Computed values

Formula	Symmetry	Theory	Remark	Result
Cu5 F14 Sr2	C2/c	r2SCAN+U	-	average Bader volume per Sr atom 16.7 Å3; average Bader volume per Cu atom 9.1 Å3; average Bader volume per F atom 12.8 Å3
Br6 Dy1 Gd1	C2	r2SCAN+rVV10	4f levels left out	distance to the convex hull 16 meV/atom; crystal density 4.77 g/cm^3; M_tot (excl. Dy 4f) 7 μB per formula unit
Al4 La1 Ru1 Si2	P4/mmm	r2SCAN meta-GGA	-	plasma frequency 3.57 eV; rms electron group velocity at E_F 5.03 ×10⁵ m/s; resistivity–mean free path product (ρλ) 21.2 ×10⁻¹⁶ Ω m²; minimum plasma energy ħω_p 2.75 eV; largest intraband plasma frequency 3.92 eV; ρλ product along the best axis 18.3 ×10⁻¹⁶ Ω m²
Be3 Rb2 Se4	Ibam	r2SCAN shifted to the HSE06 gap	-	refractive index along the a axis at 589 nm 2.23; refractive index for 589 nm light polarised parallel to the b-axis 2.23; refractive index n_c at 589 nm 2.17